| Crystal | Symmetry | Method | Remark | Result |
|---|---|---|---|---|
| HgO$_3$Sb | P$\bar{3}$1m, #162 | hybrid DFT (HSE06) | - | computed E$_g$^dir 2.21 eV; crystallographic density D$_x$ 6.71 g cm⁻³ |
| Br$_2$Pb$_2$S | P$\bar{3}$m1, #164 | hybrid DFT (HSE06) | - | computed E$_g$^dir 2.07 eV |
| AgPbCl3 | R3c | hybrid DFT (HSE06) | - | computed E$_g$^dir 4.21 eV |
| Cs$_2$I$_5$NORu | Pnma, #62 | hybrid DFT (HSE06) | - | computed E$_g$^dir 2.25 eV |
| samarium oxide chloride | R$\bar{3}$m, #166 | hybrid DFT (HSE06) | 4f levels left out | computed E$_g$^dir 5.89 eV |
| vacancy-ordered double perovskite thallium hexachlorozirconate | - | hybrid DFT (HSE06) | - | computed E$_g$^dir 4.69 eV |
| AsP$_2$Sb | Cm, #8 | hybrid DFT (HSE06) | - | computed E$_g$^dir 0.61 eV |
| NaZnSiO3(OH) | P212121 | hybrid DFT (HSE06) | - | computed E$_g$^dir 5.38 eV |